First-principles data

crystal	symmetry	method	result
Ba2P	#225	PET-OMAD-S (machine-learned potential)	heat of formation -0.77 eV atom⁻¹
C11b Cr2Al	I4/mmm	HSE06 hybrid DFT	mean density of states in a window of roughly ±0.2 eV centred on EF 0.456 states/eV per atom; ⟨vF⟩ 5.011 10⁵ m/s